formula  symmetry  method  remark  conduction-band effective mass [m₀]
In₂Te₅ (diindium pentatelluride)  I4/m  TASK  doubtful  0.34
Ba₂AuAs (barium gold arsenide)  R3̄m  HSE06  -  0.30
Na2Li4PSb  Pmm2  PBEsol+D4  doubtful: it relaxed to a cell whose proportions differ from the given one's by over 8%  0.30
KNa2P  Fm-3m  PBEsol  -  0.12
CsRbMg₂P₂ (cesium rubidium magnesium phosphide)  P4mm  r2SCAN  -  0.44
ZnTiN2  I-42d  r2SCAN  -  0.73
Li₄CaSb₂ (lithium calcium antimonide)  R3̄m  PBEsol  -  0.35
KScTe2  R-3m  WC+SOC  -  0.64
MgZnHgCl₆ (magnesium zinc mercury chloride)  Cm  rVV10  -  0.47
InAl₄P₅ (indium aluminum phosphide)  I4̄  PBEsol+D3  doubtful  0.32
Ba₂CaTa₂O₈ (barium calcium tantalum oxide)  R3̄m  WC  -  0.43
CdMgZn2Te4  I-4  HSE06  -  0.13
Na₃Ba₃P₂Sb  P6̄2m  mBEEF  doubtful: the cell isn't fully relaxed  0.40
ScBr₂Cl  C2/m  rVV10  doubtful  1.49
In₂AlGaP₂Sb₂  Cm  r2SCAN  -  0.07
Rb₂AuF (rubidium gold fluoride)  R3̄m  r2SCAN  -  0.46